Calculated properties

diamond cubic Si (space group Fd-3m), Au on Si's site next to In on Si's site, charge +1, spin 1/2, about Cs symmetry; HSE06; total net spin on gold atoms 0.14 electrons; total net spin on indium atoms 0.01 electrons; total net spin on silicon atoms 0.85 electrons